Crystal, Symmetry, Case, Method, Remark, Result
CrTi2HfN4, Pmmm, -2% biaxial strain in the (001) plane, PBE, -, density of electronic states g(E) within roughly 0.2 eV on either side of the Fermi level 0.374 states/eV per atom; spin polarisation in the vicinity of the Fermi level -4.56 %; maximum local spin moment 1.878 μB
MgCu2-type BaPd2, -, +1.6% biaxial strain in the (001) plane, r2SCAN, doubtful, density of electronic states g(E) within roughly 0.2 eV on either side of the Fermi level 0.175 states/eV per atom